When TiNiCuAl (space group F$\bar{4}$3m) (-0.5% biaxial strain in the (001) plane) is calculated with r2SCAN+rVV10, the density of states within about 0.2 eV of the Fermi level is 0.476 states/eV per atom, the mean Fermi velocity is 3.297 10⁵ m/s, the energy relative to the unstrained cell is 0.354 meV/atom and the mean in-plane stress, positive in tension is -0.877 GPa.
We ran GGA-PBEsol on BePbS$_2$ (space group C2/m) and found that its density is 5.682 g/cm³, its mean distance to the nearest neighbour is 2.261 Å, its lattice constant a is 17.43 Å, its lattice constant b is 3.597 Å, its lattice constant c is 8.177 Å and its β of the conventional cell is 106.5 °.
When ordered Ba$_{0.5}$Ca$_{0.5}$Te (space group P4/mmm) is calculated with HSE06 hybrid DFT, the calculated smallest direct gap is 2.337 eV.
We ran HISS on WReS$_3$Te (space group P3m1) (+3.38% shear strain between [0001] and [1-100]) and found that its density of states within about 0.2 eV of the Fermi level is 0.344 states/eV per atom.
We ran GGA-PBEsol on ordered AlP$_{0.2}$Sb$_{0.8}$ (space group R3m) (remark: doubtful: the gap is so narrow that the bands may be inverted) and found that its hole mass (harmonic mean over directions) is 0.196 m_e.
When Rb$_2$CdZnP$_2$ (space group P$\bar{6}$m2) is calculated with DFT-LDA (remark: doubtful: the gap is so narrow that the bands may be inverted), the hole mass (harmonic mean over directions) is 0.128 m_e.
We ran HSEsol on ScRhNiZn (space group F$\bar{4}$3m) and found that its volume is 13.8 Å³/atom.
We ran r2SCAN meta-GGA on TaNb$_2$Mo$_2$Rh (space group I4mm) (at 8 GPa) and found that its density of states within about 0.4 eV of the Fermi level is 0.625 states/eV per atom.
We ran GGA-PBEsol on chalcopyrite AgTlSe2 (space group I-42d) (-2.25% biaxial strain in the (100) plane, other dimensions held) and found that its energy relative to the unstrained cell is 9.902 meV/atom and its mean in-plane stress, positive in tension is -2.614 GPa.
When IrPt$_5$ (space group C2/m) is calculated with HSE06 hybrid DFT, the density of states within about 0.2 eV of the Fermi level is 1.021 states/eV per atom.
When Ti5VAl2C4 (space group P3m1) is calculated with HSE06 hybrid DFT, the volume is 12.2 Å³/atom.
When hexagonal potassium arsenide is calculated with r2SCAN50, the calculated band gap is 2.50 eV.
When Pb$_5$Sn$_2$S$_5$Se$_2$ (space group R3m) is calculated with GGA-PBEsol, the formation energy is -0.53 eV/atom.
We ran r2SCAN+rVV10 on NaIn$_3$P$_2$Te$_2$ (space group P$\bar{4}$m2) (-3% biaxial strain in the (001) plane) and found that its energy relative to the unstrained cell is 11.62 meV/atom and its mean in-plane stress, positive in tension is -2.084 GPa.
We ran r2SCAN+D3(BJ)-ATM on Ag$_2$CdGeSe$_4$ (space group I$\bar{4}$) and found that its hole mass (harmonic mean over directions) is 0.251 m_e.
When MnReIr$_{10}$ (space group C2/m) is calculated with revTPSS, the density of states within about 0.4 eV of the Fermi level is 0.856 states/eV per atom, the spin polarisation near the Fermi level is 16.53 % and the largest spin moment on one atom is 2.850 μB.